DFT results

With LDA, we obtain for SnPbGe2Se4 in P4/mmm (remark: doubtful: the cell and its end members may not have kept one structure) a formation energy referenced to the Pm-3m phases of SnPb3Se4 and SnGe3Se4 of 39.95 meV/atom.